Computed values

Within r²SCAN-D4//ωB97X-D3(BJ), the gas-phase dissociative ionization e⁻ + GeH(NMe2)2 → Ge(NMe2)2⁺ + H + 2 e⁻ (remark: not checked against measurements) is found to have a thermochemical threshold energy at 0 K of 8.56 eV.

Sc substituting for Ru at the basal ⟨a⟩ edge dislocation in hexagonal Ru (P6_3/mmc, hexagonal) (Burgers vector b = 1/3⟨11-20⟩, dislocation line ∥ ⟨1-100⟩, glide plane (0001), defect spacing along the line 9.3 Å) was studied in r²SCAN on PBEsol geometries (remark: this method missed its lab check in other metals), where its binding energy to the dislocation (positive if they attract) equals 2.09 eV.

A Zn atom (neighbours O at 1.97, 2.02 and 2.06 Å; H at 1.62 Å; nearest metal Zn at 2.69 Å; 1.62 Å from the defect) at interstitial H (charge -1; as H on metal; nearest metals Zn at 1.6 Å, Zn at 1.7 Å, Zn at 3.2 Å, Zn at 3.2 Å and Zn at 3.2 Å) in Ga-Zn-O in the amorphous phase (Ga:Zn at. ratio 1:5) was studied in r²SCAN (remark: such values missed their lab check; a learned potential made the glass; usually not the lowest form at this charge), where its quadrupole coupling C_Q of ⁶⁷Zn equals -19.3 MHz and its field-gradient asymmetry η equals 0.55.

Within HSE06, an O atom (bonded to 2 Zr at 1.97 to 2.13 Å and 1 Hf at 2.11 Å; 5.7 Å into the amorphous Hf0.5Zr0.5O2 from the interface) in a stack of all-amorphous Hf0.5Zr0.5O2-on-SiO2 stack (remark: one small model of the interface) is found to have an intrinsic-atomic-orbital (IAO) charge of O (ground state) of -0.75 e.

The reaction HfCl4 → HfCl3* + Cl* at a full inhibitor layer of aniline (bound by aniline → C6H6N* + ½ H2; 3.9 per nm²), less one molecule per cell, on clean Cu(100) surface (1.01 nm² slab cell, gas phase at 10 Pa) was studied in transition-state theory on r²SCAN+rVV10 (remark: not checked against measurements; the product can fall back, so it assumes a further step that takes 1 s; with estimated vibrations), where its log10 of the net rate per site in s⁻¹, ignoring competing reactions (150 °C) equals -6.5, its log10 of the net rate per site in s⁻¹, ignoring competing reactions (250 °C) equals -5.1 and its log10 of the net rate per site in s⁻¹, ignoring competing reactions (350 °C) equals -4.2.

Er on C's site in 4H-SiC (P63mc) (on the 2a site with 4 Si neighbours at a mean 1.89 Å) was studied in r²SCAN, where its unpaired electrons outside 4f shells (charge +5) equals 0.0, its unpaired electrons outside 4f shells (charge +4) equals 1, its unpaired electrons outside 4f shells (charge +3) equals 0.0, its unpaired electrons outside 4f shells (charge +2) equals 1, its unpaired electrons outside 4f shells (charge +1) equals 0.0 and its unpaired electrons outside 4f shells (charge -1) equals 0.0.

Within LAK ΔSCF on r²SCAN geometries, an O atom (neighbours Zn at 1.93 Å (which has 4 O), Zn at 2.10 Å (4 O), In at 2.13 Å (5 O), In at 2.42 Å (4 O); 3.05 Å from the defect) at an O vacancy holding one H (charge -1; as H on metal; the missing O was bonded to 2 In and 2 Zn; nearest metals In at 1.6 Å, In at 1.9 Å, In at 2.5 Å, Zn at 2.5 Å and Zn at 2.8 Å) in amorphous In-Ga-Zn oxide (In:Ga:Zn = 5:1:6) (remark: not checked against measurements; a learned potential made the glass; it may ionize in a larger cell; metals trap two of the electrons, and in HSE06 such forms are almost never as stable as charge +1; includes a lasting rearrangement of the glass; without the cell's charged background, about 0.2 eV higher per unit of positive charge) is found to have a core-level O 1s binding-energy shift (relative to its element's mean in the defect-free film) of -0.52 eV.

Within r²SCAN+rVV10, Mg-doped monoclinic HfO2 (P21/c) with Mg on 3.12% of cation sites and charge-compensating vacancies on 1.56% of O sites (epitaxial constraint: polar phase (001), biaxial strain +3%, orientation of lowest energy for this phase, 1 SQS, Hf31MgO63) (remark: not checked against measurements) is found to have a shortest edge of the pseudocubic cell of 5.077 Å, a middle edge of the pseudocubic cell of 5.166 Å and a longest edge of the pseudocubic cell of 5.379 Å.

Li/Zr co-substituted wurtzite GaN with cation-site fractions of 2.08% Li and 4.17% Zr (zero pressure, one Ga45Zr2LiN48 SQS) was studied in r²SCAN (remark: not checked against measurements), where its lattice constant a equals 3.204 Å and its lattice constant c equals 5.195 Å.

Within binary-encounter-Bethe (BEB) theory on Hartree-Fock orbitals with an ωB97M-V threshold, gaseous BMe2(O2CH) (name: (formato)dimethylborane) (remark: not checked against measurements) is found to have a total electron-impact ionization cross section at 100 eV of 11.6 Å², a total electron-impact ionization cross section at 200 eV of 9.54 Å², a total electron-impact ionization cross section at 500 eV of 5.77 Å² and a total electron-impact ionization cross section at 1000 eV of 3.54 Å².

An O atom (neighbours Zn at 1.96 Å (which has 4 O), Ga at 1.97 Å (4 O), Zn at 2.12 Å (3 O), In at 2.32 Å (4 O); 3.11 Å from the defect) at an O vacancy (charge +1; the missing O was bonded to 1 In and 3 Zn; nearest metals In at 1.9 Å, Zn at 2.3 Å, Zn at 2.3 Å, Zn at 2.5 Å and Ga at 3.8 Å) in amorphous InGaZnO4 of low density (5.24 g/cm³) was studied in LAK on r²SCAN geometries (remark: a learned potential made the glass; this form is never the stable one in HSE06), where its net s spin on the atom (in its PAW sphere) equals 0.013 electrons and its net p spin on the atom (in its PAW sphere) equals 0.078 electrons.

An O atom (bonded to 1 In and 2 Ga at 1.85 to 2.08 Å) in a-InGaZnO (In:Ga:Zn = 2:2:1) (melt-quench model no. 4, without defects) was studied in HSE06 on r²SCAN geometries (remark: such values missed their lab check; a learned potential made the glass), where its quadrupole coupling C_Q of ¹⁷O equals 2.92 MHz.

MoOCl4 adsorbed on a full inhibitor layer of butanal (bound by butanal → C4H7O* + ½ H2; 5.9 per nm²) on clean Mo(110) surface (A = 1.54 nm² per cell) was studied in transition-state theory on rev-vdW-DF2//r²SCAN+rVV10 (remark: not checked against measurements; each molecule is taken to wait as the bound ion; the adsorbed precursor is ionized, so this holds only at about one per cell; with estimated vibrations), where its Arrhenius activation energy of molecular desorption (400 °C) equals 1.52 eV, its log10 of the rate constant of molecular desorption in s⁻¹ (250 °C) equals 1.9, its log10 of the rate constant of molecular desorption in s⁻¹ (400 °C) equals 5.2 and its log10 of the rate constant of molecular desorption in s⁻¹ (550 °C) equals 7.3.

Within HSE06-D3(BJ)//r²SCAN+rVV10, the reaction Al* + 3 F* + PMe3(g) → Al vacancy + AlF3(PMe3)(g) at a top Al atom (originally bonded to 3 O and 3 F) on fluorinated α-phase Al2O3(0001) with 15.3 F per square nanometre (surface area of 1.37 nm² per cell) (remark: not checked against measurements) is found to have an overall reaction energy per atom removed of 2.93 eV.

the aqueous cleavage of the Si-O bond of Si(OSiH3)F2-OSiH3 (a cluster model of SiO2) by water (helped by ethylenediamine) (3 further explicit waters, etchant at 1 mol/L, associative path) was studied in ωB97M-V/C-PCM//B3LYP-D4 (remark: this method missed its lab check), where its Gibbs energy of the reactant complex relative to the separated reactants (25 °C) equals 25.9 kJ/mol, its Gibbs energy of the first transition state relative to the separated reactants (Si-O forms, 25 °C) equals 32.0 kJ/mol, its Gibbs energy of the first intermediate relative to the separated reactants (adduct, 25 °C) equals 22.7 kJ/mol, its Gibbs energy of the second transition state relative to the separated reactants (2 H transfers, 25 °C) equals 24.3 kJ/mol, its Gibbs energy of the second intermediate relative to the separated reactants (adduct, 25 °C) equals -27.1 kJ/mol and its Gibbs energy of the third intermediate relative to the separated reactants (adduct, 25 °C) equals -1.4 kJ/mol.

The band of the twist of SiH2 bonded to I and O (mixed with the rock of SiH2 bonded to I and O; one mode per cell) at the reacting site before the step O-SiH2I* + H2O → O-SiH2(OH)* + HI (earlier: SiH2I2 binds at O-H and loses I as HI) on α-cristobalite SiO2(101) surface with 4.9 single silanol groups per nm² (in-plane cell area of 1.6 nm²) was studied in PBEsol (remark: not checked against measurements), where its infrared intensity (per cell, field normal to the surface) equals 0.1 km/mol.

Within ωB97M-V//ωB97X-D3(BJ), the breakup of the free negative ion LaH⁻ into atomic lanthanum and H⁻ (remark: not checked against measurements; includes a large, rough spin-orbit shift; an atom's spin-orbit lowering may be too small) is found to have a dissociation energy at 0 K of 2.53 eV.

Within r²SCAN, a Zn atom (bonded to 5 O; to 4 O without the defect; 3.97 Å from the defect) at interstitial H (charge -1; as a hydroxyl; nearest metals Zn at 2.4 Å, In at 2.4 Å, In at 2.8 Å, Zn at 3.0 Å and In at 3.0 Å) in In-Zn-O in the amorphous phase (In:Zn at. ratio 1:2) (remark: such values missed their lab check; a learned potential made the glass; it may ionize in a larger cell; metals trap two of the electrons, and in HSE06 such forms are almost never as stable as charge +1; the sign means little, as η is near 1) is found to have a quadrupole coupling C_Q of ⁶⁷Zn of 20.7 MHz and a field-gradient asymmetry η of 0.92.

Within HSE06 on r²SCAN+rVV10 geometries, anatase-type TiO2 with Ti-site co-doping by 1 Ga and 1 Ta per 16 formula units (stress-free, lowest-energy arrangement identified) (remark: the same calculation in r2SCAN+rVV10 missed its lab check; these methods wrongly put other TiO2 phases below rutile) is found to have an energy relative to the rutile phase of -76.8 meV per formula unit.

An O atom (neighbours Ga at 1.82 Å (which has 4 O), In at 2.08 Å (5 O), In at 2.15 Å (6 O)) in In-Ga-O in the amorphous phase (In:Ga at. ratio 1:1) (pristine structure from quench run 1, 1 eV line broadening, absolute energy scale set by the measured peak of ZnO) was studied in r²SCAN with a full core hole (remark: such values missed their lab check; a learned potential made the glass), where its onset of the O K-edge absorption (where the cross-section reaches 0.25 Mb) equals 531.93 eV, its centroid of the O K-edge absorption (over 528 to 548 eV) equals 538.73 eV, its peak energy of the O K-edge absorption (1st of 4 peaks) equals 533.7 eV, its peak energy of the O K-edge absorption (2nd of 4 peaks) equals 536.6 eV, its peak energy of the O K-edge absorption (3rd of 4 peaks) equals 541.6 eV and its peak energy of the O K-edge absorption (4th of 4 peaks) equals 545.9 eV.

Within rev-vdW-DF2, an adlayer of NO on Ni/Si-terminated NiSi(111) (1.16 nm² cell) (remark: the surface itself rearranges; lies above a mixture of thinner and denser layers in rev-vdW-DF2) is found to have a work function (6.0 per nm²) of 6.13 eV and a mean Bader charge per adsorbate (6.0 per nm²) of -1.96 e.

Within HSE06 on r²SCAN+rVV10 geometries, an unsupported 6-cation-layer ZrO2 (110) slab cleaved from the tetragonal P42/nmc phase (planes indexed in a 3.6 × 3.6 × 5.2 Å lattice, (2×1) surface mesh, bare surfaces, constrained to retain its symmetry) (remark: not checked against measurements; keeps its phase only while its symmetry is held; the k-mesh can miss a band edge) is found to have an electron affinity (from the bulk band edge, mean of both faces) of 3.55 eV.

Within PBEsol, a cluster of 5 Rh atoms on the bare RuAl(110) surface (energetically preferred flat adsorption geometry) is found to have a shortest Rh-Rh distance within the cluster of 2.54 Å, a shortest distance to a surface Al atom of 2.40 Å, a net Bader charge on the cluster of -3.02 e, a net Hirshfeld spin moment on the cluster of 0.0 μB and an adhesion energy against the free cluster frozen in this shape (positive if bound) of 18.88 eV.

Within HSE06 on r²SCAN+rVV10 geometries, Mg/Zr co-substituted wurtzite AlN with cation-site fractions of 12.5% Mg and 12.5% Zr (unstressed, one Al36Mg6Zr6N48 SQS, uniform polarity inversion across the flat-layer hexagonal state) (remark: not checked against measurements) is found to have a switching barrier of 117.6 meV per formula unit.

the reaction 7/3 AlH3(N(CH3)3)(g) + 1/4 [CuCl]4(g) → CuAl2(s) + 1/3 AlCl3(g) + 7/3 N(CH3)3(g) + 7/2 H2(g) was studied in ωB97M(2) with measured sublimation enthalpies and rev-vdW-DF2's formation energy of the solid (remark: the same calculation in ωB97M-V missed its lab check), where its reaction enthalpy at 298 K equals -0.91 eV.

Within PBEsol, In-doped zinc-blende Al0.75Sc0.25N (8.33% of cations replaced) (zero pressure, one Al32Sc12In4N48 SQS) (remark: not checked against measurements) is found to have an energy relative to the wurtzite phase of 83.4 meV per formula unit.

Within rev-vdW-DF2, F in place of one Ti atom 4.2 Å below the TiN(100) surface (relaxed F position: off-site) (remark: run without spin, though it may be magnetic) is found to have a height of F above the clean surface's top atoms of -3.61 Å, a displacement of F from the lattice site of 0.94 Å, a distance from F to the nearest Ti of 2.07 Å, a distance from F to the nearest N of 2.11 Å, a Bader charge of F of -0.68 e and a largest displacement of a host atom of 0.49 Å.

Within PBE0-D3(BJ)//ωB97X-D3(BJ), the dissociative attachment process e + SnHCl3 → H⁻ + SnCl3 in the gas phase (remark: not checked against measurements) is found to have a thermochemical threshold energy at 0 K of 2.21 eV.

fluorite-type AuIn2 (cell and coordinates from the r²SCAN meta-GGA) was studied in LAK + Boltzmann transport with a constant mean free path (remark: the same calculation in r2SCAN missed its lab check), where its apparent carrier density from the size of the mean Hall coefficient at 295 K equals 5.70 ×10²² cm⁻³ and its Hall mobility at 295 K per nm of mean free path equals 0.959 cm²/(V s).

Within transition-state theory on r²SCAN+rVV10, the reaction Mo(CO)6 → Mo(CO)5* + CO* at a full inhibitor layer of benzotriazole (bound by benzotriazole → C6H5N3*; 2.0 per nm²), less one molecule per cell, on clean W(110) surface (1.48 nm² slab cell, gas phase at 10 Pa) (remark: not checked against measurements; an upper limit; with estimated vibrations) is found to have a log10 of the reaction probability per collision (250 °C) of 0.0.

polar o-HfO2 with 3.12% of the cations replaced by Ba and 1.56% of the O sites left vacant as compensation (film orientation (001), biaxial strain +1%, one Hf31BaO63 SQS, switching path: uniform, polar ↔ spacer layer swap) was studied in LDA (remark: not checked against measurements), where its switching barrier equals 43.8 meV per formula unit, its energy of the reversed state relative to the start, with the dopants left in place equals 26.5 meV per formula unit and its spontaneous polarization (half the charge switched along c) equals 49.2 μC/cm².

The ligand transfer O* + NbCl5 → O-NbCl4* + Cl*, which hands Cl to a top Zn atom (originally bonded to 3 O) on pristine wurtzite ZnO(10-10) (surface area of 1.34 nm² per cell) was studied in rev-vdW-DF2//r²SCAN+rVV10 (remark: not checked against measurements; a higher saddle may lie on the way), where its activation barrier (from the adsorbed state) equals 0.20 eV, its transition-state energy (relative to the separated reactants) equals -3.14 eV and its reverse barrier equals 0.37 eV.